DFT results

formula & symmetry & method & result \\
\hline
CmSF & P4/nmm & r2SCAN & theoretical minimum vertical gap between the valence and conduction bands 1.81 eV \\
Rb2NaHgF6 & I4/m & HSE06 & theoretical minimum vertical gap between the valence and conduction bands 1.49 eV; theoretical electronic band gap E$_{g}$ with SOC included 1.43 eV \\